formula, system, theory, remark, result
wurtzite GaN with 50% In on the cation sublattice, "stress-free, one quasi-random Ga24In24N48 cell, lowest unconstrained path found for polarization reversal in 48 formula units", PBEsol, not checked against measurements, polarization reversal barrier 95.3 meV per formula unit
bare Ru(0001), "Hf atom (in C10H10ClHf; bonded to 10 C and Cl, and to 3 Ru of the surface) of reacted HfCp2Cl2 (split into C10H10ClHf (on Ru) and Cl (on Ru)), coverage 0.99 per nm²", r2SCAN ΔSCF on r2SCAN+rVV10 geometries, "its lab check passed, but had no case like this; its calibration, in a metal, may not carry over; other products may be lower; less sure for a transition metal in a compound", Hf 4f7/2 core-electron binding energy (CEBE) from E_F on a scale anchored to one measured line 15.67 eV
gaseous MoO(OMe)2, name: dimethoxooxomolybdenum, CCSD(T)//ωB97X-D3(BJ), not checked against measurements; a ground state's spin is unsure, first vertical ionization energy 7.26 eV; adiabatic IP 7.19 eV; vertical EA 0.30 eV; EA (adiabatic) 1.02 eV
bare W(110) surface, "reaction Hf(NMe2)4 → C8H23HfN4* + H* (by C-H scission; Hf(NMe2)4 = tetrakis(dimethylamido)hafnium) at a full inhibitor layer of pyridine (bound by pyridine → C5H4N* + ½ H2; 4.7 per nm²), 1.48 nm² cell", r2SCAN+rVV10, "the inhibitors move aside, over an unknown barrier", d(C–H) of the reacting pair at the TS 1.66 Å; d(H–W) of the reacting pair at the TS 2.64 Å; d(C–W) of the reacting pair at the TS 2.69 Å
Au adsorbed on free-standing single-layer 2H-WS2, -, HSE06, a charge is only barely stable; such values missed their lab check, ε(0/−1) − E_v 2.29 eV; E_c − ε(0/−1) 0.07 eV; (0/-1) charge transition level relative to the vacuum level -3.82 eV
amorphous phase of In-Ga-Zn-O with 1:3:2 cation stoichiometry, "O atom (bonded to 1 In, 1 Ga and 1 Zn; 3.45 Å from the defect) at an O vacancy (charge 0; the missing O was bonded to 2 In, 1 Ga and 1 Zn; nearest metals In at 1.8 Å, In at 1.9 Å, Ga at 2.2 Å, Zn at 2.5 Å and Ga at 3.6 Å)", HSE06 on r2SCAN geometries, such values missed their lab check; a learned potential made the glass, NQCC C_Q for ¹⁷O 5.04 MHz
polar orthorhombic HfO2 (space group Pca2₁), "stress-free, uniform polarization reversal with oxygen crossing the cation planes, through Pbcm", PBEsol, the same calculation in r2SCAN+rVV10 missed its lab check; real films switch at far lower fields, "theoretical intrinsic coercivity from the steepest slope of the polarization-reversal path, forward 18.0 MV/cm; intrinsic coercive field for backward switching, from the steepest slope of the energy path 18.0 MV/cm"
the reaction CH3OH* → CH2OH* + H* on N/Ti-terminated TiN(100), -, rev-vdW-DF2, not checked against measurements, "surface reaction energy ΔE, each adsorbate in its own cell 1.01 eV"
Sc-N bond breaking by HF2⁻(aq) in ScN modeled as a Sc(OH)2(H2O)-NHSc(OH)2(H2O) cluster, "3 further explicit waters, etchant at 1 mol/L, a path on which the metal first binds the new group", PBE0-D3(BJ)/SMD//B3LYP-D4, "this method missed its lab check; the change with temperature is unreliable; the metal has fewer neighbors than in many solids, so may react far more easily than its film; the metal may hold too few waters; ωB97M-V's barriers on metals are below measured ones; forms with a further bridge, which can be much lower, were left out", "log10 k (Eyring, per bond, k in s⁻¹, 80 °C, 1 M etchant) 6.3"
SiMe3(NEt2) adsorbed on amorphous SiO2 with 4.1 F per nm², "coverage 0.69 per nm², intact", r2SCAN+rVV10, "one small patch, and a learned potential made the glass; the surface is metastable, as it has a lower form", shortest nonbonded H···O distance between adsorbate H and surface O 2.54 Å; largest change in d(Si–N) from the free to the adsorbed molecule 0.016 Å; largest change in d(C–N) from the free to the adsorbed molecule 0.010 Å
gas-phase dissociative ionization e⁻ + NiF(dmap) → Ni(dmap) + F⁺ + 2 e⁻, dmap: 1-dimethylamino-2-propoxo, PBE0-D3(BJ)//ωB97X-D3(BJ), not checked against measurements, thermochemical threshold E_th(0 K) 22.70 eV
polar orthorhombic (Pca21) HfO2 with La on 6.25% of the cation sites and compensating vacancies on 1.56% of the O sites, "(111) film at -3% biaxial strain, one quasi-random Hf30La2O63 cell", r2SCAN+rVV10, -, density 10.496 g/cm³; effective IR-active phonon frequency 304 cm^-1